Simulation summary

rev-vdW-DF2//r²SCAN+rVV10 run on amorphous SiO2 with 4.1 OH/nm², iodoethane adsorbed, 1.45 nm² cell (remark: not checked against measurements; one patch of a glass that a learned potential made; the slab has a lower form) finished: E_ads of the molecule (negative = bound) = -0.73 eV
r²SCAN+rVV10 run on polar orthorhombic (Pca21) ZrO2, (101) film at +2% biaxial strain, single domain, axis 1 the long one and 3 along the polarization as counted from fluorite (remark: not checked against measurements) finished: stiffness coefficient C44 = 79 GPa, stiffness coefficient C55 = 70 GPa, stiffness coefficient C66 = 107 GPa